| Crystal | Space group | Case | Functional | Remark | Result |
|---|---|---|---|---|---|
| tetragonal CaCdYZn | P4mm, no. 99 | constrained to the CaMgYZn lattice | LDA | - | density of states within about 0.2 eV of the Fermi level 0.800 states/eV per atom; mean Fermi velocity 3.459 10⁵ m/s |
| hexagonal LiSr2AgSb2 | P-6m2, no. 187 | - | MACE-MPA-0 (machine-learned potential) | - | volume 28.2 Å³/atom |
| rhombohedral Ca2PtGaO6 | R-3, no. 148 | at p = 16 GPa | HSE06 | - | volume 10.4 Å³/atom |
| MgZn7S2O6 | P3m1 | - | PBEsol | doubtful | static dielectric constant 10.0 |